First-principles data

We ran GGA-PBEsol on In2NP (space group R3m) (at 8 GPa) and found that its N(E) within ~0.2 eV of EF is 0.122 states/eV per atom.